Computed values

Compound	Symmetry	Case	Functional	Result
yttrium oxytungstate	No. 13	Y-site Na (Na<sub>Y</sub>)	the study of a defect (r2SCAN, against HSE06's band edges, with one trapped carrier's self-interaction removed)	defect formation energy at mid-gap under the most favorable growth conditions 1.45 eV
TiS2	R-3m	interstitial F	the study of a defect (r2SCAN+rVV10, against HSE06's band edges)	defect formation energy at mid-gap under the most favorable growth conditions 1.58 eV; interstitial formation energy at mid-gap (elemental reference) -1.96 eV
yttrium scandium oxide YSc<sub>3</sub>O<sub>6</sub>	No. 11	Sc-site Cd (Cd<sub>Sc</sub>)	the study of a defect (r2SCAN, against HSE06's band edges, with one trapped carrier's self-interaction removed)	defect formation energy at mid-gap under the most favorable growth conditions 0.20 eV
ordered In<sub>0.125</sub>Ga<sub>0.875</sub>Sb	No. 216	Ga-site Cr (Cr<sub>Ga</sub>)	the study of a defect (r2SCAN+rVV10, against HSE06's band edges)	defect formation energy at mid-gap under the most favorable growth conditions 1.27 eV; mid-gap defect formation energy minimised over sites and allowed chemical potentials 1.27 eV
wurtz-stannite MgCu<sub>2</sub>SiS<sub>4</sub>	-	Cl interstitial (Cl<sub>i</sub>)	the study of a defect (r2SCAN, against HSE06's band edges)	defect formation energy at mid-gap under the most favorable growth conditions 3.25 eV; interstitial formation energy at mid-gap (elemental reference) 1.26 eV
wurtzite-stannite CdCu<sub>2</sub>SiS<sub>4</sub>	-	P interstitial (P<sub>i</sub>)	the study of a defect (r2SCAN, against HSE06's band edges)	defect formation energy at mid-gap under the most favorable growth conditions 2.55 eV; interstitial formation energy at mid-gap (elemental reference) 2.45 eV
zirconium(IV) oxide	No. 29	Mg interstitial (Mg<sub>i</sub>)	the study of a defect (r2SCAN, against HSE06's band edges, with one trapped carrier's self-interaction removed)	defect formation energy at mid-gap under the most favorable growth conditions 0.66 eV; interstitial formation energy at mid-gap (elemental reference) 0.07 eV
zinc blende magnesium telluride	-	Fe interstitial (Fe<sub>i</sub>)	the study of a defect (r2SCAN+rVV10, against HSE06's band edges)	defect formation energy at mid-gap under the most favorable growth conditions 2.24 eV; interstitial formation energy at mid-gap (elemental reference) 2.24 eV
zinc orthosilicate phase IV	-	Si-site Sb (Sb<sub>Si</sub>)	the study of a defect (r2SCAN, against HSE06's band edges)	defect formation energy at mid-gap under the most favorable growth conditions 1.06 eV
CaMgTi2O6	R3	interstitial Na	the study of a defect (r2SCAN, against HSE06's band edges)	defect formation energy at mid-gap under the most favorable growth conditions 0.51 eV; interstitial formation energy at mid-gap (elemental reference) -0.17 eV
Ag2HgSiTe4	I-42m	interstitial F	the study of a defect (r2SCAN, against HSE06's band edges)	defect formation energy at mid-gap under the most favorable growth conditions 1.33 eV; interstitial formation energy at mid-gap (elemental reference) -2.81 eV
In3AlAs4	P-43m	interstitial Ag	the study of a defect (r2SCAN+rVV10, against HSE06's band edges)	defect formation energy at mid-gap under the most favorable growth conditions 1.21 eV; interstitial formation energy at mid-gap (elemental reference) 1.21 eV
BiAs<sub>2</sub>S<sub>4</sub>	No. 1	H interstitial (H<sub>i</sub>)	the study of a defect (r2SCAN+rVV10, against HSE06's band edges)	defect formation energy at mid-gap under the most favorable growth conditions 0.62 eV
indium tin selenide In<sub>4</sub>SnSe<sub>4</sub>	No. 205	Na interstitial (Na<sub>i</sub>)	the study of a defect (r2SCAN, against HSE06's band edges)	defect formation energy at mid-gap under the most favorable growth conditions 0.03 eV; interstitial formation energy at mid-gap (elemental reference) -1.37 eV
ordered Ge<sub>0.5</sub>Si<sub>0.5</sub>S<sub>2</sub>	No. 82	Ge-site Rh (Rh<sub>Ge</sub>)	the study of a defect (r2SCAN, against HSE06's band edges)	defect formation energy at mid-gap under the most favorable growth conditions 2.42 eV
Zn2HfO4	C2/m	interstitial Fe	the study of a defect (r2SCAN, against HSE06's band edges)	defect formation energy at mid-gap under the most favorable growth conditions 0.91 eV; interstitial formation energy at mid-gap (elemental reference) 0.91 eV
SrMg2O3	Immm	interstitial Al	the study of a defect (r2SCAN, against HSE06's band edges)	defect formation energy at mid-gap under the most favorable growth conditions 2.99 eV; interstitial formation energy at mid-gap (elemental reference) 2.69 eV
nickel silicide NiSi<sub>64</sub>	No. 166	Cl interstitial (Cl<sub>i</sub>)	the study of a defect (r2SCAN, against HSE06's band edges)	defect formation energy at mid-gap under the most favorable growth conditions 3.98 eV; interstitial formation energy at mid-gap (elemental reference) 2.17 eV
magnesium zirconium trioxide	No. 161	Na interstitial (Na<sub>i</sub>)	the study of a defect (r2SCAN, against HSE06's band edges, with one trapped carrier's self-interaction removed)	defect formation energy at mid-gap under the most favorable growth conditions 0.60 eV; formation energy of interstitial Na at mid-gap, referenced to elemental Na 0.49 eV
DyNbO4	I41/a	interstitial H	the study of a defect (r2SCAN, against HSE06's band edges)	defect formation energy at mid-gap under the most favorable growth conditions 0.92 eV
epsilon-bismuth sesquioxide	No. 56	Li interstitial (Li<sub>i</sub>)	the study of a defect (r2SCAN, against HSE06's band edges)	defect formation energy at mid-gap under the most favorable growth conditions 0.19 eV; interstitial formation energy at mid-gap (elemental reference) -1.93 eV
zirconium tantalum nitride ZrTaN<sub>3</sub>	No. 62	Zr-site Ga (Ga<sub>Zr</sub>)	the study of a defect (r2SCAN, against HSE06's band edges)	defect formation energy at mid-gap under the most favorable growth conditions 3.21 eV; mid-gap defect formation energy minimised over sites and allowed chemical potentials 3.21 eV
ordered In<sub>0.75</sub>Ga<sub>0.25</sub>Sb	No. 215	Li interstitial (Li<sub>i</sub>)	the study of a defect (r2SCAN+rVV10, against HSE06's band edges)	defect formation energy at mid-gap under the most favorable growth conditions 0.09 eV; interstitial formation energy at mid-gap (elemental reference) -0.76 eV
strontium molybdenum oxide Sr<sub>3</sub>MoO<sub>6</sub>	No. 148	S interstitial (S<sub>i</sub>)	the study of a defect (r2SCAN, against HSE06's band edges)	defect formation energy at mid-gap under the most favorable growth conditions 1.81 eV; interstitial formation energy at mid-gap (elemental reference) 0.43 eV